1. layered hexagonal (held flat) AlN with C on 4.17% of the anion sites and O on 4.17% of the anion sites, Al48C2N44O2 supercell, cell shape and volume relaxed to zero stress: DFT-r2SCAN (remark: not checked against measurements) lattice constant a 3.295 Å, lattice constant c 4.163 Å